Computed values

Calculations on the reaction [C2H3O2]* + Ti(NMe2)4 → NMe2* + [C2H3O2]Ti(NMe2)3 (Ti(NMe2)4 = tetrakis(dimethylamido)titanium) at a full inhibitor layer of acetic acid (bound by AcOH + OH* → C2H3O2* + H2O; 3.4 per nm²) on a-SiO₂ (4.1 OH/nm²) (lateral cell area: 1.45 nm²) with HSE06-D3(BJ)//r²SCAN+rVV10 (remark: not checked against measurements; from a constrained structure, not a true saddle; one patch of a glass that a learned potential made; the slab has a lower form) yield a ΔETS (vs. separated reactants) of 0.09 eV and an activation energy from the adsorbed state of 0.84 eV.